{"formula": "RbMnVBr6", "sg": "P312", "xc": "PET-OMat-S (machine-learned potential)", "isotropic shear modulus μ (Hill approximation) [GPa]": 6.04, "VRH Young's modulus [GPa]": 15.84, "C11 [GPa]": 31.60, "C12 [GPa]": 14.12, "C13 [GPa]": 9.00, "C33 [GPa]": 13.38}
{"formula": "AuAgCuIn", "sg": "P3m1", "xc": "SevenNet-0 (machine-learned potential)", "isotropic shear modulus μ (Hill approximation) [GPa]": 12.96, "VRH Young's modulus [GPa]": 36.96, "C11 [GPa]": 92.94, "C12 [GPa]": 77.82, "C13 [GPa]": 71.77, "C33 [GPa]": 125.0}